Computed values

Calculations on an O atom (bonded to 1 In, 1 Ga and 1 Zn; 3.18 Å from the defect) at an O vacancy (charge 0; the missing O was bonded to 2 In and 1 Ga; nearest metals Ga at 1.6 Å, In at 1.8 Å, In at 2.4 Å, Ga at 3.4 Å and In at 3.6 Å) in low-density a-InGaZnO4 (ρ = 4.75 g/cm³) with LAK on r²SCAN geometries (remark: such values missed their lab check; a learned potential made the glass) yield a ¹⁷O quadrupole coupling C_Q (eQV_zz/h) of 4.60 MHz.